Simulation summary

monoclinic hafnia, Pd on the Hf site, net spin 0 μB at charge 0 and 1 μB at charge -1 by HSE (remark: such values missed their lab check) -> Franck–Condon energy EFC in final charge state 0, from the ground-state geometry of initial charge state -1 1.18 eV, HR factor, q = 0, starting at the q = -1 geometry 24, ħω_eff, charge state q = 0, along the 0/-1 configuration coordinate 43 meV, Franck–Condon energy EFC in final charge state -1, from the ground-state geometry of initial charge state 0 1.25 eV, HR factor, q = -1, starting at the q = 0 geometry 28, ħω_eff, charge state q = -1, along the 0/-1 configuration coordinate 39 meV